Simulation summary

With ωB97M-V//r2SCAN+rVV10, we obtain for the reaction [C4H11O2Si]* + Ru(tmm)(CO)3 → [C4H11O2Si]Ru(tmm)(CO)2* + CO (Ru(tmm)(CO)3 = tricarbonyl(trimethylenemethane)ruthenium) at a full inhibitor layer of butyltrihydroxysilane (bound by Si(nBu)(OH)3 + H* → SiC4H11O2* + H2O; 2.8 per nm²), less one molecule per cell, on amorphous SiO2 with 4.1 OH per nm² (1.45 nm² cell) (remark: not checked against measurements; from a constrained structure, not a true saddle; one patch of a glass that a learned potential made; the slab has a lower form) a transition-state energy (relative to the separated reactants) of 1.15 eV and an activation barrier (from the adsorbed state) of 1.86 eV.
With r2SCAN+rVV10, we obtain for the reaction Mo(CO)6 → Mo(CO)5* + CO* at a full inhibitor layer of iodoethane (bound by EtI → C2H4* + I* + ½ H2; 2.7 per nm²) on bare W(110) (1.48 nm² cell) (remark: not checked against measurements; from a constrained structure, not a true saddle; the inhibitors move aside, over an unknown barrier; the top may be a constrained point on the way into the layer) a transition-state energy (relative to the separated reactants) of 0.04 eV and a shift of the transition-state energy by the inhibitor (inhibited less uninhibited surface, each at its best site) of 5.64 eV.
With r2SCAN+rVV10, we obtain for the reaction [C5H4N]* + MoO2Cl2 → Cl* + [C5H4N]MoO2Cl* at a full inhibitor layer of pyridine (bound by pyridine → C5H4N* + ½ H2; 4.5 per nm²), less one molecule per cell, on pristine TiN(100) (1.78 nm² supercell) (remark: not checked against measurements; from a constrained structure, not a true saddle; the top may be a constrained point on the way into the layer) a transition-state energy (relative to the separated reactants) of -0.78 eV.
Calculations on the reaction [CH3O3S]* + HfCp(NMe2)3 → NMe2* + [CH3O3S]Hf(C5H5)(NMe2)2* (HfCp(NMe2)3 = (cyclopentadienyl)tris(dimethylamido)hafnium) at a full inhibitor layer of methanesulfonic acid (bound by MeSO3H + OH* → CH3SO3* + H2O; 4.2 per nm²), less one molecule per cell, on OH-terminated amorphous HfO<sub>2</sub> (6.7 OH nm⁻²) (1.19 nm² supercell) with optB88-vdW//r2SCAN+rVV10 (remark: not checked against measurements; from a constrained structure, not a true saddle; one patch of a glass that a learned potential made; the reference layer relaxed to a lower form) yield a transition-state energy (relative to the separated reactants) of 0.68 eV and an activation barrier (from the adsorbed state) of 1.81 eV.
Calculations on the reaction MoO2Cl2 → MoOCl2* + O* at a full inhibitor layer of CF3COOH (bound by CF3COOH → C2OF3* + O* + ½ H2; 3.9 per nm²) on clean Mo(110) (1.54 nm² supercell) with rev-vdW-DF2//r2SCAN+rVV10 (remark: not checked against measurements; its electronic state is in doubt) yield a transition-state energy (relative to the separated reactants) of -1.11 eV, an activation barrier (from the adsorbed state) of 0.33 eV and a shift of the transition-state energy by the inhibitor (inhibited less uninhibited surface, each at its best site) of 3.54 eV.
Calculations on the reaction O-H* + AlMe2(OiPr) → O-AlMe2* + iPrOH (AlMe2(OiPr) = isopropoxodimethylaluminium) at a full inhibitor layer of acetylacetone (enol) (bound by Hacac + OH* → C5H7O2* + H2O; 3.6 per nm²) on OH-terminated amorphous Al<sub>2</sub>O<sub>3</sub> (7.2 OH nm⁻²) (1.11 nm² supercell) with optB88-vdW//r2SCAN+rVV10 (remark: not checked against measurements; one patch of a glass that a learned potential made; the slab has a lower form) yield a transition-state energy (relative to the separated reactants) of 0.50 eV, an activation barrier (from the adsorbed state) of 2.24 eV, a shift of the transition-state energy by the inhibitor (inhibited less uninhibited surface, each at its best site) of 2.91 eV, a reaction energy (from the separated reactants to the adsorbed products) of -0.72 eV and a reaction energy (from the separated reactants to the separated products) of -1.01 eV.
With rev-vdW-DF2//r2SCAN+rVV10, we obtain for the reaction N-H* + HfCpCl3 → N-Hf(C5H5)Cl2* + HCl (HfCpCl3 = trichloro(cyclopentadienyl)hafnium) at a full inhibitor layer of acetylacetone (enol) (bound by Hacac + NH2* → C5H7O2* + NH3; 3.4 per nm²), less one molecule per cell, on a-Si<sub>3</sub>N<sub>4</sub> with an areal density of 4.3 per nm² for NH<sub>2</sub> and 4.3 per nm² for NH (1.16 nm² supercell) (remark: not checked against measurements; from a constrained structure, not a true saddle; its edge-sharing tetrahedra may be unusually reactive; one patch of a glass that a learned potential made; the slab has a lower form) a transition-state energy (relative to the separated reactants) of 1.40 eV, an activation barrier (from the adsorbed state) of 2.32 eV and a shift of the transition-state energy by the inhibitor (inhibited less uninhibited surface, each at its best site) of 1.89 eV.
Calculations on the reaction [C4H9S]* + HfCpCl3 → Cl* + [C4H9S]Hf(C5H5)Cl2 (HfCpCl3 = trichloro(cyclopentadienyl)hafnium) at a full inhibitor layer of butanethiol (bound by BuSH → C4H9S* + ½ H2; 5.7 per nm²) on bare Ru(0001) (1.57 nm² cell) with r2SCAN+rVV10 (remark: not checked against measurements; from a constrained structure, not a true saddle) yield a transition-state energy (relative to the separated reactants) of 3.91 eV and an activation barrier (from the adsorbed state) of 4.36 eV.
Calculations on the reaction [C2H2O2]H* + RuO4 → [C2H2O2]ORuO2(OH)* at a full inhibitor layer of acetic acid (bound by AcOH → C2H3O2* + ½ H2; 6.7 per nm²) on clean Cu(111) (1.48 nm² supercell) with optB88-vdW//r2SCAN+rVV10 (remark: not checked against measurements; from a constrained structure, not a true saddle) yield a transition-state energy (relative to the separated reactants) of -0.47 eV.
With r2SCAN+rVV10, we obtain for the reaction Si-O + H2S → Si-SH + H-O of one molecule with one Si-O bond in Si<sub>27</sub>C<sub>18</sub>O<sub>45</sub>H<sub>54</sub> model of organosilicate glass (SiCOH) with a methyl-to-silicon ratio of 2:3 (mean from a sample of 3 typical bonds) (remark: barely checked against measurements; the glass is a bond-switching model; probably about 0.2 eV too low, to judge by coupled cluster on molecules) a transition-state energy (relative to the free gas and the empty glass) of 1.89 eV and an activation barrier (from the molecule's lowest state beside the bond) of 2.14 eV.
With rev-vdW-DF2//r2SCAN+rVV10, we obtain for the reaction O-H* + Ru(EtCp)2 → O-Ru(EtCp)* + EtCpH (Ru(EtCp)2 = bis(ethylcyclopentadienyl)ruthenium) at a full inhibitor layer of (dimethylamino)trimethylsilane (bound by SiMe3(NMe2) + H* → SiC3H9* + C2H7N; 3.4 per nm²), less one molecule per cell, on amorphous InGaZnO4 with 6.9 OH per nm² (1.16 nm² cell) (remark: not checked against measurements; one patch of a glass that a learned potential made; the slab has a lower form) a transition-state energy (relative to the separated reactants) of 3.53 eV, an activation barrier (from the adsorbed state) of 4.21 eV, a shift of the transition-state energy by the inhibitor (inhibited less uninhibited surface, each at its best site) of 2.82 eV, a reaction energy (from the separated reactants to the adsorbed products) of 2.25 eV and a reaction energy (from the separated reactants to the separated products) of 2.41 eV.
Calculations on the reaction [C4H12NSi]* + Ru(EtCp)2 → EtCp* + [C4H12NSi]Ru(EtCp)* (Ru(EtCp)2 = bis(ethylcyclopentadienyl)ruthenium) at a full inhibitor layer of bis(dimethylamino)dimethylsilane (bound by SiMe2(NMe2)2 + H* → SiC4H12N* + C2H7N; 2.3 per nm²) on hydroxylated monoclinic ZrO<sub>2</sub>(-111) facet bearing 4.5 bridging OH groups per square nanometer (1.33 nm² supercell) with optB88-vdW//r2SCAN+rVV10 (remark: not checked against measurements; from a constrained structure, not a true saddle; the reference layer relaxed to a lower form) yield a transition-state energy (relative to the separated reactants) of 4.92 eV and an activation barrier (from the adsorbed state) of 5.70 eV.